Co5B16 (Pmma) | rev-vdW-DF2 | nearest-neighbour B-B distance: 1.647 Å | d_min(B-Co): 1.971 Å | nearest-neighbour Co-Co distance: 2.525 Å
ZrB12 (zirconium boride) (Fm-3m, #225) | rev-vdW-DF2 | nearest-neighbour B-B distance: 1.678 Å | d_min(B-Zr): 2.744 Å
Ni3B (nickel boride) (Pnma, #62) | rev-vdW-DF2 | nearest-neighbour B-B distance: 3.069 Å | d_min(B-Ni): 2.015 Å | nearest-neighbour Ni-Ni distance: 2.450 Å
AlB2-type TaB2 (P6/mmm) | rev-vdW-DF2 | nearest-neighbour B-B distance: 1.785 Å | d_min(B-Ta): 2.437 Å | nearest-neighbour Ta-Ta distance: 3.092 Å